DFT results

## Ba2CoF6 (I4/mmm), (102) surface, ending in half a plane of F over Ba, from the bulk band edges
HSE results
conduction band minimum below the vacuum level: 1.65 eV

## Cs3Zr7BCl20 (R-3c), (0001) surface, ending in 5 Cl (out of ZrCl12) over 3 Zr, Cs3BCl6, Cl, 3 Zr and ZrCl12, from the bulk band edges
r2SCAN+rVV10 results
valence band maximum below the vacuum level: 5.52 eV

## As2CuYZn (10-12) (P3m1), As termination above Zn, from the bulk band edges
r²SCAN results
valence band maximum below the vacuum level: 4.13 eV

## BaLa2Te4 (100) (Cmcm), BaLa2Te4 termination above BaLa2Te4, from the bulk band edges
r2SCAN+rVV10 results
conduction band minimum below the vacuum level: 4.28 eV